We ran r²SCAN on polar Pca2₁ ZrO2 with cation-site fractions of 3.12% Sr and 6.25% Ta (zero stress, single Zr29Ta2SrO64 SQS, homogeneous polarization switching via the tetragonal phase) (remark: the same calculation in r2SCAN+rVV10 missed its lab check; real films switch at far lower fields) and found that its intrinsic coercive field from the maximum slope of the switching path, forward is 11.1 MV/cm and its intrinsic coercive field for backward switching, from the steepest slope of the energy path is 9.7 MV/cm.

We ran optB88-vdW//rev-vdW-DF2 on the reaction SiH3N(CH3)2* → SiH2N(CH3)2* + H* on Si-terminated MnP-type RhSi(011) (axes b < a < c) precovered with 7.6 Cl per nm² (lateral cell area: 1.58 nm²) (remark: the same calculation in rev-vdW-DF2 missed its lab check on clean surfaces' barriers; the layer rearranges into a higher form than its reference, and a lower one may exist) and found that its barrier height from the adsorbed reactant to the transition state is 0.09 eV, its energy of the activated complex relative to the reactant in the gas phase is -0.76 eV and its ΔΔE_TS (covered − clean, each vs. gas phase) is 0.87 eV.

We ran HSE06 on r²SCAN geometries on an O atom (bonded to 2 In and 1 Ga; to 2 In and 2 Ga without the defect; 2.58 Å from the defect) at an O vacancy with one H 3.2 Å away (charge -1; as H on metal; the missing O was bonded to 1 In, 1 Ga and 2 Zn; the metals nearest to the vacant site are Ga at 1.5 Å, In at 1.9 Å, Zn at 2.2 Å, In at 3.0 Å and In at 3.6 Å) in amorphous 2:1:2 indium-gallium-zinc oxide (remark: such values missed their lab check; a learned potential made the glass; metals trap two of the electrons, and in HSE06 such forms are almost never as stable as charge +1) and found that its electric quadrupole coupling constant C_Q of the O-17 nucleus is 4.63 MHz.

When a Co-for-In substitution in InAs (defect charge -1, spin moment 3 μ_B, concentration 1·10²⁰ cm⁻³, neglecting scattering by free electrons and holes) is calculated with PBEsol (partly with r²SCAN force constants) + T-matrix and Boltzmann transport (remark: the same calculation in r2SCAN missed its lab check on dopants that give free carriers; the defect's scattering is probably a little low; leaves out scattering by the defect's spin or reorientation; the host's gap nearly or wholly closes in this functional), the mean inverse phonon lifetime at 0.5 THz from defect-induced force-constant changes alone is 0.047 ns⁻¹, the mean inverse phonon lifetime at 1 THz from defect-induced force-constant changes alone is 1.8 ns⁻¹, the mean inverse phonon lifetime at 1.5 THz from defect-induced force-constant changes alone is 33 ns⁻¹ and the mean inverse phonon lifetime at 2 THz from defect-induced force-constant changes alone is 39 ns⁻¹.

When vacancy-mediated migration of Fe in TiC [Fm-3m, No. 225] (occupying the C lattice site, associated with a missing C atom) is calculated with PBEsol on r²SCAN geometries (remark: not checked against measurements; a lower path may be missing; activation energies built on it missed their lab check), the barrier to long-range 3D migration is 1.90 eV and the maximum saddle-point energy of the dopant-moving jumps, with the lowest dopant–vacancy pair as zero is 1.90 eV.

When an P atom replacing Si at the coincident-lattice interface between tetragonal WSi2(110) and the Si-terminated (111) face of 3C-SiC (1 solute per 0.71 nm², 4:9 surface unit cell match, twist angle 0.2°, SiC strain -1.7% and -2.5%) is calculated with PBEsol (remark: the same calculation in r2SCAN missed its lab check; an idealized interface, with no sites tried inside the SiC; includes a transfer of charge that parted faces wouldn't have), the change in Griffith work of interfacial separation per solute atom (Rice-Wang, negative if embrittling), solute on the SiC fracture surface is -0.27 eV.

We ran r²SCAN on HSE06 geometries on Ca on Ga's site next to In on Ga's site in beta-Ga2O3 [C2/m] (charge +1, spin 1, on the Ga site with 6 O at a mean 2.00 Å and the Ga site with 6 O at a mean 2.00 Å, about C1 symmetry, nucleus: Ga with 4 O at 1.80 to 1.90 Å, 3.88 Å from the atom with the most spin) (remark: the isotropic part lacks core polarization; in a test radical the isotropic part was over 25% off the all-electron value) and found that its A_iso(⁶⁹Ga) is -39.2 MHz and its Ga-69 dipolar hyperfine constant A_dip (A∥ = A_iso + 2A_dip) is 0.81 MHz.

We ran ωB97M-V//ωB97X-D3(BJ) on gaseous NbCl4(OiPr) (name: tetrachloro(isopropoxo)niobium) and found that its Nb 4d character of the excess-electron orbital in the relaxed anion is 68 %, its Cl 3p character of the excess-electron orbital in the relaxed anion is 25 %, its proportion of the additional electron's orbital in the relaxed negative ion not described by the free atoms' occupied shells is 6 % and its r_rms of the extra electron's orbital in the relaxed anion is 1.6 Å.

We ran r²SCAN+rVV10 on planar-constrained hexagonal h-AlN with 12.5% of the cations replaced by In and 12.5% by Gd (zero external stress, random alloy modelled by one Al36In6Gd6N48 SQS) (remark: not checked against measurements) and found that its total energy difference with respect to the wurtzite phase is 273.6 meV per formula unit.

We ran HSE06 on Ir in an interstitial position in β-Si3N4 (charge 0, spin 1/2, about C1 symmetry, nucleus: N with 3 Si at 1.74 to 1.79 Å and 1 Ir at 2.43 Å, 2.43 Å from the atom with the most spin) and found that its net p-electron spin within the atom's projector augmented-wave sphere is 0.080 electrons.

When a Ga atom (bonded to 4 O; to 5 O without the defect; 2.31 Å from the defect) at an O vacancy with one H 3.1 Å away (charge -1; as H on metal; the missing O was bonded to 3 Ga; the metals nearest to the vacant site are Ga at 1.6 Å, Ga at 2.3 Å, Ga at 2.6 Å, Ga at 3.0 Å and Zn at 3.2 Å) in amorphous 1:4:1 indium-gallium-zinc oxide is calculated with r²SCAN (remark: such values missed their lab check; a learned potential made the glass; it may ionize in a larger cell; metals trap two of the electrons, and in HSE06 such forms are almost never as stable as charge +1; includes a lasting rearrangement of the glass), the NQCC C_Q for Ga-71 is 21.9 MHz and the electric field gradient asymmetry parameter is 0.44.

When the Zn-vacancy pair (Zn_Ga–Va_Ga) in GaN (total magnetic moment 3 μB for q = -1 and 2 μB for q = -2) is calculated with DD-r²SCAN (remark: the spin is unsure; the pair isn't bound at some charges), the (1-/2-) CTL above the VBM is 1.95 eV and the (1-/2-) CTL below the CBM is 1.74 eV.

We ran r²SCAN-D4/SMD//B3LYP-D4 on the aqueous oxidation of the Ge-Ge bond of GeH(GeH3)(SiH3)-GeH3 (a cluster model of SiGe) by peracetic acid (3 further explicit waters, etchant at 1 mol/L, one-step oxidation) (remark: this method missed its lab check) and found that its G_TS − G_reactants (separated reactants) for making 2 Ge-O bonds, breaking Ge-Ge and O-O and transferring H, at 25 °C is 92.1 kJ mol⁻¹.

When a single Ti atom adsorbed on Cu(110) at a biaxial strain of −3% is calculated with transition-state theory on RPBE with r²SCAN+rVV10's prefactor (remark: not checked against measurements; the adatom is metastable, as it's lower once it enters or rearranges the surface; only a scale, as the barrier is under 3 kT), the site-to-site jump frequency per path along the easiest direction at 250 °C is 1.7e+11 s⁻¹ and the site-to-site jump frequency per path along the easiest direction at 400 °C is 3.1e+11 s⁻¹.

We ran harmonic transition-state theory on r²SCAN+rVV10//rev-vdW-DF2 on the reaction IrCp(CO)2* → Ir(cyclo[CCHCHCHCH])(CO)2* + H* on Ir(211) precovered with 7.7 O per nm² (lateral cell area: 1.82 nm²) (remark: the same calculation in rev-vdW-DF2 missed its lab check on clean surfaces' barriers; may be too fast, as any rise to the separated fragments isn't counted; further bonds break past the saddle) and found that its common logarithm of the reaction probability per surface collision from the gas phase at 300 °C, layer blocking not included is 0.0.

We ran r²SCAN+rVV10 on the reaction N-H* + SiH2(NEt2)2 → N-SiH2(NEt2)* + HNEt2 (first ligand exchange) on NH2- and H-passivated Si(100)-2×1 with one of each per dimer, lined up on opposite sides of the dimer row (lateral cell size 1.18 nm²) (remark: its k-points omit Γ, so the gap may be too wide) and found that its vacuum-aligned highest occupied eigenvalue of the initial slab is -4.53 eV, its vacuum-referenced LUMO level of the slab prior to the reaction is -3.01 eV, its E_HOMO (slab, vs. vacuum, after reaction, any gas product removed) is -4.70 eV and its vacuum-referenced LUMO level of the slab after the step and desorption of any gaseous product is -3.15 eV.

When the reaction Ru(PF3)5* → Ru(PF3)4* + PF3* on Ru(0001) precovered with 7.5 H per nm² (1.59 nm² cell) is calculated with harmonic transition-state theory on RPBE//rev-vdW-DF2 (remark: the barrier may be too high, as the path starts above the reactants' lowest state; no saddle was found on the path; may be too fast, as any rise to the separated fragments isn't counted; the reactant is unbound in this method, so this means little), the log10 of the forward rate coefficient in s⁻¹ at 200 °C is -15.6, the log10 of the forward rate coefficient in s⁻¹ at 300 °C is -10.8 and the log10 of the forward rate coefficient in s⁻¹ at 400 °C is -7.5.

We ran r²SCAN+rVV10 on the reaction Si-C + CH3OH → Si-OCH3 + H-C of one molecule with one Si-C bond in amorphous silicon oxycarbide with 9% C and no H (modelled as Si42C10O64) (at one 1.95 Å bond picked as typical, with the attacked Si bonded to 2 O and 2 C, and the leaving C to 4 Si at angles of 96°, 103° and 127° to the bond, before the molecule comes) (remark: the glass is a bond-switching model) and found that its Bader charge on the attacked Si atom is 2.98 e and its leaving C Bader charge is -2.60 e.

When Zn(C2H5)(ads) → Zn(ads) + C2H5(ads) on Pt(111) is calculated with harmonic transition-state theory on rev-vdW-DF2 (remark: this method missed its lab check on barriers; no saddle, as the path falls straight to the products), the log10 of the forward rate coefficient in s⁻¹ at 200 °C is 9.7, the log10 of the forward rate coefficient in s⁻¹ at 300 °C is 10.0, the log10 of the forward rate coefficient in s⁻¹ at 400 °C is 10.1 and the log10(k_rev/s⁻¹) at 300 °C, per site at unit coverages is 7.8.

We ran harmonic transition-state theory on optB88-vdW//rev-vdW-DF2 on the reaction Rh(MeCp)(chd)* → Rh(chd)* + (MeCp)* on Rh(111) precovered with 7.6 O per nm² (1.57 nm² cell, chd: 1,3-cyclohexadiene) (remark: the same calculation in rev-vdW-DF2 missed its lab check on clean surfaces' barriers; the layer has a lower arrangement that the search missed; the search may have missed a lower arrangement of the layer; any barrier to entering the layer is left out; may be too fast, as any rise to the separated fragments isn't counted) and found that its common logarithm of the reaction probability per surface collision from the gas phase at 300 °C, layer blocking not included is -0.5.

When the [Co(NO3)3(H2O)3]⁻ anion in water (octahedral, quartet, ligand bound by 3 O; ligand, in any protonation state: nitrate) is calculated with B3LYP-D4/C-PCM with no outer waters, the largest harmonic vibrational wave number ν̃ is 3802 1/cm.

We ran TASK on a Si vacancy near the interface of Si3N4 on Si(001) (2.5 Å into the Si from interface 1, at a site bonded to 4 Si) (remark: one site in one model; shallow levels aren't counted; includes a wider rearrangement of the stack; the carrier is trapped on other atoms nearby; its rebonding leaves an atom further out short of a bond) and found that its equilibrium charge state at E_F = E_VBM of Si is 1 e and its stable charge state with the Fermi level at the conduction band minimum of Si is -2 e.

When a single Cu adatom on the Al(111) surface whose outermost layer is one-quarter Ag is calculated with RPBE (remark: not checked against measurements; the added element's arrangement is assumed), the hopping barrier along the easiest diffusion direction is 0.310 eV and the exchange diffusion barrier with a surface atom is 0.448 eV.

We ran ωB97M-V//ωB97X-D3(BJ) on the gas-phase dissociative electron attachment e⁻ + Y(OEt)3 → Y(OEt)2 + OEt⁻ (remark: not checked against measurements) and found that its thermodynamic threshold energy at 0 K is 3.18 eV.

When Zr replacing Zn at the 180° (21-30) DW in wurtzite-phase ZnO (IDB*, kink density 1 per 2.5 cells, wall displacement via kink migration, charge +2, wall coverage one defect per 89 Å²) is calculated with r²SCAN+rVV10 (remark: not checked against measurements; uncorrected for its images' field, which can attract the wall), the binding energy of the defect to the domain wall, positive for attraction is 0.265 eV and the absolute energy difference between the two domains is 0.002 eV.

When an O vacancy near the interface of HfO2/SiO2 on Si(001) (model 2) (d = 2.0 Å on the amorphous HfO2 side of interface 3 (second SiO2/HfO2 interface), coordinated by 3 Hf) is calculated with HSE06 (remark: one site in one model; the defect moves or rebonds away from this site), the integrated spin density in charge state +2 is 0.00 Bohr magnetons and the closest Hf–Hf distance across the vacancy at charge +2 is 3.22 Å.

We ran r²SCAN on vacancy-mediated migration of Nb in MoN [Pnma, No. 62] (Mo-site substitution plus Mo vacancy, b < c < a cell convention) (remark: not checked against measurements; the perfect host can distort, which makes this less sure) and found that its solute–vacancy binding energy (positive = attractive) is 0.26 eV.

When the band of the O-H stretch of hydrogen-bonded OH bonded to Si (the lower in wavenumber of 2 such; one mode per cell) at the reacting site after the step Hf-O-H* + AlMe3 → Hf-O-AlMe2* + CH4 (earlier: HfCl4 binds at O-H and loses Cl as HCl, then H2O replaces the grafted group's Cl with OH, releasing HCl (three times)) on hydroxylated (101) face of α-cristobalite SiO2 with 4.9 OH nm⁻² present as single silanols (A_cell = 1.6 nm²) is calculated with PBEsol (remark: not checked against measurements; the product may have lower forms), the IR intensity per cell with the field normal to the surface is 580 km/mol.

When the reaction H* + H* → H2(g) (recombinative desorption) at two neighbouring top atoms (In-H and In-H) on InN (0001) face covered with adsorbed hydrogen (H adatoms at 0.75 per surface atom, 1.30 nm² cell) is calculated with transition-state theory on HSE06-D3(BJ)//r²SCAN+rVV10 (remark: r2SCAN+rVV10 missed its lab check on barriers), the base-10 logarithm of the barrier-crossing rate constant in s⁻¹ at 400 °C is 2.7, the base-10 logarithm of the barrier-crossing rate constant in s⁻¹ at 550 °C is 4.6 and the base-10 logarithm of the barrier-crossing rate constant in s⁻¹ at 700 °C is 5.9.

When an O atom (of a hydroxyl; neighbours In at 2.17 Å (which has 5 O), In at 2.19 Å (6 O); H at 0.979 Å; 0.98 Å from the defect) at an O vacancy holding two H (charge +2; as one H on metal and a hydroxyl; the missing O was bonded to 2 Ga; nearest metals Ga at 1.8 Å, Ga at 2.0 Å, Ga at 2.7 Å, In at 3.3 Å and In at 3.5 Å) in amorphous In-Ga mixed oxide with a molar In-to-Ga ratio of 1:2 is calculated with r²SCAN (remark: not checked against measurements; a learned potential made the glass; without the cell's charged background, about 0.2 eV higher per unit of positive charge; with the core hole its sign may differ), the O 1s BE shift (initial state only) vs. mean O BE of the defect-free film is 0.63 eV and the initial-state O 1s core-level binding energy shift relative to the same atom in the defect-free structure is 0.79 eV.

We ran RPBE//rev-vdW-DF2 on the reaction Ta(N(CH3)2)5(NH2)* + H* → Ta(N(CH3)2)4(NH2)* + HN(CH3)2* on N-terminated ε-TaN(10-11) (remark: only an estimate, as no saddle converged) and found that its E_act vs. separately adsorbed reactants is 0.14 eV.

We ran PBE0-D3(BJ)//ωB97X-D3(BJ) on the gas-phase dissociative electron attachment e⁻ + Sc(NEtMe)2(OH) → Sc(NEtMe)(OH)⁻ (rearranged) + NEtMe (remark: not checked against measurements) and found that its thermodynamic threshold energy at 0 K is 3.00 eV.